- AgBiS2 (silver bismuth sulfide) (R-3m): r2SCAN shifted to the HSE06 gap refractive index n (λ → ∞) 3.75, optical dielectric constant 14.1, RI at 589 nm 5.03, long-wavelength refractive-index anisotropy 0.192, Δn(589 nm) 0.785, direct absorption edge (α = 1 μm⁻¹) 1.85 eV
- lanthanum molybdenum boride LaMoB4 (Pbam): r2SCAN shifted to the HSE06 gap refractive index n (λ → ∞) 5.27, optical dielectric constant 27.7, RI at 589 nm 4.08, long-wavelength refractive-index anisotropy 0.345, Δn(589 nm) 0.550, direct absorption edge (α = 1 μm⁻¹) 0.58 eV
- potassium silver rhodium chloride K2AgRhCl6 (P-3m1): r2SCAN+rVV10 shifted to the HSE06 gap refractive index n (λ → ∞) 1.84, optical dielectric constant 3.39, RI at 589 nm 1.90, long-wavelength refractive-index anisotropy 0.030, Δn(589 nm) 0.032, Abbe no. 19
- NaBa4Al2B8O18Cl3 (P4_2nm): r2SCAN shifted to the HSE06 gap refractive index n (λ → ∞) 1.66, optical dielectric constant 2.76, RI at 589 nm 1.68, long-wavelength refractive-index anisotropy 0.012, Δn(589 nm) 0.012, Abbe no. 62
- RbHgCrF6 (P312): r2SCAN+U shifted to the HSE06 gap refractive index n (λ → ∞) 1.50, optical dielectric constant 2.24, RI at 589 nm 1.51, long-wavelength refractive-index anisotropy 0.052, Δn(589 nm) 0.059, Abbe no. 44
- calcium titanium oxide Ca3Ti2O7 (Imm2): r2SCAN shifted to the HSE06 gap refractive index n (λ → ∞) 2.10, optical dielectric constant 4.40, RI at 589 nm 2.16, long-wavelength refractive-index anisotropy 0.044, Δn(589 nm) 0.051, Abbe no. 24 [experimental value: Ca3Ti2O7 (Cmc21): refractive index 2.22 (at 589 nm, greatest principal value, annealed at 1200 C)]
- Th2H2Se3 (Immm): r2SCAN shifted to the HSE06 gap refractive index n (λ → ∞) 2.84, optical dielectric constant 8.07, RI at 589 nm 3.13, long-wavelength refractive-index anisotropy 0.076, Δn(589 nm) 0.168, direct absorption edge (α = 1 μm⁻¹) 2.17 eV
- CsCrP2O2Se5 (P1): r2SCAN+rVV10 shifted to the HSE06 gap refractive index n (λ → ∞) 2.49, optical dielectric constant 6.18, RI at 589 nm 3.00, long-wavelength refractive-index anisotropy 0.559, Δn(589 nm) 1.151, direct absorption edge (α = 1 μm⁻¹) 1.95 eV
- BiScS3 (R3c): r2SCAN shifted to the HSE06 gap with spin–orbit coupling refractive index n (λ → ∞) 3.07, optical dielectric constant 9.43, RI at 589 nm 3.70, long-wavelength refractive-index anisotropy 0.127, Δn(589 nm) 0.228, direct absorption edge (α = 1 μm⁻¹) 1.80 eV
- LiBiF4 (I41/a): r2SCAN shifted to the HSE06 gap refractive index n (λ → ∞) 1.68, optical dielectric constant 2.84, RI at 589 nm 1.71, long-wavelength refractive-index anisotropy 0.021, Δn(589 nm) 0.021, Abbe no. 44
- Ba3ZnRu2O9 (P63/mmc): r2SCAN shifted to the HSE06 gap refractive index n (λ → ∞) 2.35, optical dielectric constant 5.52, RI at 589 nm 2.53, long-wavelength refractive-index anisotropy 0.150, Δn(589 nm) 0.274, direct absorption edge (α = 1 μm⁻¹) 2.80 eV
- cesium rubidium chloride Cs3RbCl4 (Cmmm): r2SCAN+rVV10 shifted to the HSE06 gap refractive index n (λ → ∞) 1.57, optical dielectric constant 2.46, RI at 589 nm 1.59, long-wavelength refractive-index anisotropy 0.000, Δn(589 nm) 0.000, Abbe no. 49
- PdGeSbO6 (C2/c): r2SCAN shifted to the HSE06 gap refractive index n (λ → ∞) 2.55, optical dielectric constant 6.49, RI at 589 nm 3.25, long-wavelength refractive-index anisotropy 0.144, Δn(589 nm) 0.454, direct absorption edge (α = 1 μm⁻¹) 1.73 eV
- Ba2Mg7F18 (P-1): r2SCAN shifted to the HSE06 gap refractive index n (λ → ∞) 1.44, optical dielectric constant 2.06, RI at 589 nm 1.44, long-wavelength refractive-index anisotropy 0.007, Δn(589 nm) 0.007, Abbe no. 110
- sodium lead neptunium oxide NaPb2NpO6 (P2_1/c): r2SCAN shifted to the HSE06 gap with spin–orbit coupling refractive index n (λ → ∞) 2.27, optical dielectric constant 5.13, RI at 589 nm 2.45, long-wavelength refractive-index anisotropy 0.139, Δn(589 nm) 0.161, direct absorption edge (α = 1 μm⁻¹) 2.28 eV
- barium strontium tin oxide BaSr2Sn3O9 (C2): r2SCAN shifted to the HSE06 gap refractive index n (λ → ∞) 1.95, optical dielectric constant 3.80, RI at 589 nm 1.99, long-wavelength refractive-index anisotropy 0.015, Δn(589 nm) 0.015, Abbe no. 29
- C6H10N8S2 (C2/c): r2SCAN+rVV10 shifted to the HSE06 gap refractive index n (λ → ∞) 1.76, optical dielectric constant 3.11, RI at 589 nm 1.79, long-wavelength refractive-index anisotropy 0.300, Δn(589 nm) 0.323, Abbe no. 35
- barium molybdenum oxide Ba5Mo2O10 (Cc): r2SCAN+U shifted to the HSE06 gap refractive index n (λ → ∞) 2.15, optical dielectric constant 4.63, RI at 589 nm 2.22, long-wavelength refractive-index anisotropy 0.031, Δn(589 nm) 0.143, direct absorption edge (α = 1 μm⁻¹) 1.94 eV
- Ca2PbSe3 (Immm): r2SCAN shifted to the HSE06 gap with spin–orbit coupling refractive index n (λ → ∞) 2.82, optical dielectric constant 7.97, RI at 589 nm 4.00, long-wavelength refractive-index anisotropy 0.421, Δn(589 nm) 2.467, direct absorption edge (α = 1 μm⁻¹) 1.98 eV
- RbBiF6 (rubidium hexafluorobismuthate) (P4_2/mcm): r2SCAN shifted to the HSE06 gap refractive index n (λ → ∞) 1.46, optical dielectric constant 2.13, RI at 589 nm 1.47, long-wavelength refractive-index anisotropy 0.005, Δn(589 nm) 0.005, Abbe no. 47
- C18H36La2O18S6 (P-1): r2SCAN+rVV10 shifted to the HSE06 gap refractive index n (λ → ∞) 1.70, optical dielectric constant 2.90, RI at 589 nm 1.72, long-wavelength refractive-index anisotropy 0.122, Δn(589 nm) 0.129, Abbe no. 47
- C15H14O4 (P-1): r2SCAN+rVV10 shifted to the HSE06 gap refractive index n (λ → ∞) 1.77, optical dielectric constant 3.15, RI at 589 nm 1.83, long-wavelength refractive-index anisotropy 0.273, Δn(589 nm) 0.323, Abbe no. 17
- strontium lanthanum bismuth sulfide SrLaBi2S6 (P2_1/c): r2SCAN shifted to the HSE06 gap with spin–orbit coupling refractive index n (λ → ∞) 3.10, optical dielectric constant 9.58, RI at 589 nm 3.67, long-wavelength refractive-index anisotropy 0.364, Δn(589 nm) 0.648, direct absorption edge (α = 1 μm⁻¹) 1.57 eV
- NaCl-type lutetium nitride: r2SCAN shifted to the HSE06 gap refractive index n (λ → ∞) 3.02, optical dielectric constant 9.09, RI at 589 nm 3.26, direct absorption edge (α = 1 μm⁻¹) 1.58 eV, calculated onset energy in excess of the band gap E_g 0.73 eV, direct absorption edge (α = 10 μm⁻¹) 1.68 eV